Compound & Symmetry & Theory & Result & lab value \\
\hline
chalcopyrite ZnSnAs2 & I-42d & LDA & G_H 32.46 GPa; E_VRH 83.24 GPa; second-order elastic constant C11 91.44 GPa; second-order elastic constant C12 50.06 GPa; second-order elastic constant C13 48.97 GPa; second-order elastic constant C33 94.16 GPa & Young's modulus = 98 GPa \\
KSO4 & #2 & PBEsol & G_H 10.05 GPa; E_VRH 25.39 GPa; ν_H 0.262; polycrystalline longitudinal elastic wave velocity v_l 3.599 km/s; polycrystalline shear wave velocity 2.043 km/s; elastic-constant Debye temperature T_D 271.1 K & - \\